Relaxed structures from a DFT study of Ni2Al3 (P-3m1); D513 structure, in tension along [0001]

They can include metastable forms, forms that only their symmetry keeps from distorting, and reference structures, such as a clean host or a free molecule. Many lattices were held, and may come from another functional.

The crystal (Ni2Al3), relaxed in r2SCAN with its tensile strain held at 1% and its other strains free:
{"group": "P-3m1", "cell": {"a": 3.994, "c": 4.909}, "sites": [["Al", "1a", 0, 0, 0], ["Al", "2d", "1/3", "2/3", 0.6488], ["Ni", "2d", "1/3", "2/3", 0.1466]]}

The crystal (Ni2Al3), relaxed in r2SCAN with its tensile strain held at 2.5% and its other strains free:
{"group": "P-3m1", "cell": {"a": 3.982, "c": 4.982}, "sites": [["Al", "1a", 0, 0, 0], ["Al", "2d", "1/3", "2/3", 0.6496], ["Ni", "2d", "1/3", "2/3", 0.1471]]}

The crystal (Ni2Al3), relaxed in r2SCAN with its tensile strain held at 5% and its other strains free:
{"group": "P-3m1", "cell": {"a": 3.964, "c": 5.103}, "sites": [["Al", "1a", 0, 0, 0], ["Al", "2d", "1/3", "2/3", 0.6507], ["Ni", "2d", "1/3", "2/3", 0.1475]]}

The crystal (Ni2Al3), relaxed in r2SCAN with its tensile strain held at 7.5% and its other strains free:
{"group": "P-3m1", "cell": {"a": 3.945, "c": 5.225}, "sites": [["Al", "1a", 0, 0, 0], ["Al", "2d", "1/3", "2/3", 0.6524], ["Ni", "2d", "1/3", "2/3", 0.1478]]}

The crystal (Ni2Al3), relaxed in r2SCAN with its tensile strain held at 10% and its other strains free:
{"group": "P-3m1", "cell": {"a": 3.926, "c": 5.347}, "sites": [["Al", "1b", 0, 0, 0.5], ["Al", "2d", "1/3", "2/3", 0.1541], ["Ni", "2d", "1/3", "2/3", 0.6478]]}

The crystal (Ni2Al3), relaxed in r2SCAN with its tensile strain held at 12.5% and its other strains free:
{"group": "P-3m1", "cell": {"a": 3.906, "c": 5.468}, "sites": [["Al", "1a", 0, 0, 0], ["Al", "2d", "1/3", "2/3", 0.6562], ["Ni", "2d", "1/3", "2/3", 0.1485]]}

The crystal (Ni2Al3), relaxed in r2SCAN with its tensile strain held at 15% and its other strains free:
{"group": "P-3m1", "cell": {"a": 3.888, "c": 5.59}, "sites": [["Al", "1a", 0, 0, 0], ["Al", "2d", "1/3", "2/3", 0.6576], ["Ni", "2d", "1/3", "2/3", 0.1481]]}

The crystal (Ni2Al3), relaxed in r2SCAN with its tensile strain held at 17.5% and its other strains free:
{"group": "P-3m1", "cell": {"a": 3.868, "c": 5.711}, "sites": [["Al", "1a", 0, 0, 0], ["Al", "2d", "1/3", "2/3", 0.6602], ["Ni", "2d", "1/3", "2/3", 0.1487]]}

The crystal (Ni2Al3), relaxed in r2SCAN with its tensile strain held at 25% and its other strains free:
{"group": "P-3m1", "cell": {"a": 3.822, "c": 6.076}, "sites": [["Al", "1a", 0, 0, 0], ["Al", "2d", "1/3", "2/3", 0.6709], ["Ni", "2d", "1/3", "2/3", 0.1452]]}

The crystal (Ni2Al3), relaxed in r2SCAN with its tensile strain held at 22.5% and its other strains free:
{"group": "P-3m1", "cell": {"a": 3.839, "c": 5.954}, "sites": [["Al", "1a", 0, 0, 0], ["Al", "2d", "1/3", "2/3", 0.6674], ["Ni", "2d", "1/3", "2/3", 0.1458]]}

The crystal (Ni2Al3), relaxed in r2SCAN with its tensile strain held at 20% and its other strains free:
{"group": "P-3m1", "cell": {"a": 3.854, "c": 5.833}, "sites": [["Al", "1a", 0, 0, 0], ["Al", "2d", "1/3", "2/3", 0.6633], ["Ni", "2d", "1/3", "2/3", 0.1472]]}

The crystal (Ni2Al3), relaxed in PBEsol with its tensile strain held at 1% and its other strains free:
{"group": "P-3m1", "cell": {"a": 3.996, "c": 4.913}, "sites": [["Al", "1a", 0, 0, 0], ["Al", "2d", "1/3", "2/3", 0.6482], ["Ni", "2d", "1/3", "2/3", 0.1461]]}

The crystal (Ni2Al3), relaxed in PBEsol with its tensile strain held at 2.5% and its other strains free:
{"group": "P-3m1", "cell": {"a": 3.984, "c": 4.986}, "sites": [["Al", "1a", 0, 0, 0], ["Al", "2d", "1/3", "2/3", 0.649], ["Ni", "2d", "1/3", "2/3", 0.1466]]}

The crystal (Ni2Al3), relaxed in PBEsol with its tensile strain held at 5% and its other strains free:
{"group": "P-3m1", "cell": {"a": 3.964, "c": 5.108}, "sites": [["Al", "1a", 0, 0, 0], ["Al", "2d", "1/3", "2/3", 0.6502], ["Ni", "2d", "1/3", "2/3", 0.1473]]}

The crystal (Ni2Al3), relaxed in PBEsol with its tensile strain held at 7.5% and its other strains free:
{"group": "P-3m1", "cell": {"a": 3.945, "c": 5.229}, "sites": [["Al", "1a", 0, 0, 0], ["Al", "2d", "1/3", "2/3", 0.6517], ["Ni", "2d", "1/3", "2/3", 0.1481]]}

The crystal (Ni2Al3), relaxed in PBEsol with its tensile strain held at 10% and its other strains free:
{"group": "P-3m1", "cell": {"a": 3.924, "c": 5.351}, "sites": [["Al", "1b", 0, 0, 0.5], ["Al", "2d", "1/3", "2/3", 0.1527], ["Ni", "2d", "1/3", "2/3", 0.6485]]}

The crystal (Ni2Al3), relaxed in PBEsol with its tensile strain held at 12.5% and its other strains free:
{"group": "P-3m1", "cell": {"a": 3.904, "c": 5.472}, "sites": [["Al", "1a", 0, 0, 0], ["Al", "2d", "1/3", "2/3", 0.6547], ["Ni", "2d", "1/3", "2/3", 0.1492]]}

The crystal (Ni2Al3), relaxed in PBEsol with its tensile strain held at 15% and its other strains free:
{"group": "P-3m1", "cell": {"a": 3.883, "c": 5.594}, "sites": [["Al", "1a", 0, 0, 0], ["Al", "2d", "1/3", "2/3", 0.6558], ["Ni", "2d", "1/3", "2/3", 0.1494]]}

The crystal (Ni2Al3), relaxed in PBEsol with its tensile strain held at 17.5% and its other strains free:
{"group": "P-3m1", "cell": {"a": 3.865, "c": 5.716}, "sites": [["Al", "1a", 0, 0, 0], ["Al", "2d", "1/3", "2/3", 0.6574], ["Ni", "2d", "1/3", "2/3", 0.1499]]}

The crystal (Ni2Al3), relaxed in PBEsol with its tensile strain held at 22.5% and its other strains free:
{"group": "P-3m1", "cell": {"a": 3.826, "c": 5.959}, "sites": [["Al", "1a", 0, 0, 0], ["Al", "2d", "1/3", "2/3", 0.6609], ["Ni", "2d", "1/3", "2/3", 0.1512]]}

The crystal (Ni2Al3), relaxed in PBEsol with its tensile strain held at 25% and its other strains free:
{"group": "P-3m1", "cell": {"a": 3.802, "c": 6.081}, "sites": [["Al", "1b", 0, 0, 0.5], ["Al", "2d", "1/3", "2/3", 0.162], ["Ni", "2d", "1/3", "2/3", 0.6521]]}

The crystal (Ni2Al3), relaxed in PBEsol with its tensile strain held at 20% and its other strains free:
{"group": "P-3m1", "cell": {"a": 3.844, "c": 5.837}, "sites": [["Al", "1a", 0, 0, 0], ["Al", "2d", "1/3", "2/3", 0.6588], ["Ni", "2d", "1/3", "2/3", 0.151]]}

The crystal (Ni2Al3), relaxed in RPBE with its tensile strain held at 1% and its other strains free:
{"group": "P-3m1", "cell": {"a": 4.064, "c": 4.992}, "sites": [["Al", "1a", 0, 0, 0], ["Al", "2d", "1/3", "2/3", 0.6478], ["Ni", "2d", "1/3", "2/3", 0.1473]]}

The crystal (Ni2Al3), relaxed in RPBE with its tensile strain held at 2.5% and its other strains free:
{"group": "P-3m1", "cell": {"a": 4.053, "c": 5.066}, "sites": [["Al", "1b", 0, 0, 0.5], ["Al", "2d", "1/3", "2/3", 0.1484], ["Ni", "2d", "1/3", "2/3", 0.6477]]}

The crystal (Ni2Al3), relaxed in RPBE with its tensile strain held at 5% and its other strains free:
{"group": "P-3m1", "cell": {"a": 4.033, "c": 5.19}, "sites": [["Al", "1a", 0, 0, 0], ["Al", "2d", "1/3", "2/3", 0.6495], ["Ni", "2d", "1/3", "2/3", 0.1489]]}

The crystal (Ni2Al3), relaxed in RPBE with its tensile strain held at 7.5% and its other strains free:
{"group": "P-3m1", "cell": {"a": 4.013, "c": 5.313}, "sites": [["Al", "1a", 0, 0, 0], ["Al", "2d", "1/3", "2/3", 0.6506], ["Ni", "2d", "1/3", "2/3", 0.1502]]}

The crystal (Ni2Al3), relaxed in RPBE with its tensile strain held at 10% and its other strains free:
{"group": "P-3m1", "cell": {"a": 3.992, "c": 5.437}, "sites": [["Al", "1a", 0, 0, 0], ["Al", "2d", "1/3", "2/3", 0.6516], ["Ni", "2d", "1/3", "2/3", 0.1511]]}

The crystal (Ni2Al3), relaxed in RPBE with its tensile strain held at 12.5% and its other strains free:
{"group": "P-3m1", "cell": {"a": 3.972, "c": 5.56}, "sites": [["Al", "1a", 0, 0, 0], ["Al", "2d", "1/3", "2/3", 0.6527], ["Ni", "2d", "1/3", "2/3", 0.1521]]}

The crystal (Ni2Al3), relaxed in RPBE with its tensile strain held at 15% and its other strains free:
{"group": "P-3m1", "cell": {"a": 3.951, "c": 5.684}, "sites": [["Al", "1a", 0, 0, 0], ["Al", "2d", "1/3", "2/3", 0.6539], ["Ni", "2d", "1/3", "2/3", 0.1532]]}

The crystal (Ni2Al3), relaxed in RPBE with its tensile strain held at 17.5% and its other strains free:
{"group": "P-3m1", "cell": {"a": 3.931, "c": 5.807}, "sites": [["Al", "1a", 0, 0, 0], ["Al", "2d", "1/3", "2/3", 0.6548], ["Ni", "2d", "1/3", "2/3", 0.1545]]}

The crystal (Ni2Al3), relaxed in RPBE with its tensile strain held at 22.5% and its other strains free:
{"group": "P-3m1", "cell": {"a": 3.885, "c": 6.054}, "sites": [["Al", "1a", 0, 0, 0], ["Al", "2d", "1/3", "2/3", 0.6547], ["Ni", "2d", "1/3", "2/3", 0.1587]]}

The crystal (Ni2Al3), relaxed in RPBE with its tensile strain held at 25% and its other strains free:
{"group": "P-3m1", "cell": {"a": 3.855, "c": 6.178}, "sites": [["Al", "1a", 0, 0, 0], ["Al", "2d", "1/3", "2/3", 0.6521], ["Ni", "2d", "1/3", "2/3", 0.1643]]}

The crystal (Ni2Al3), relaxed in RPBE with its tensile strain held at 20% and its other strains free:
{"group": "P-3m1", "cell": {"a": 3.909, "c": 5.931}, "sites": [["Al", "1a", 0, 0, 0], ["Al", "2d", "1/3", "2/3", 0.6545], ["Ni", "2d", "1/3", "2/3", 0.1569]]}
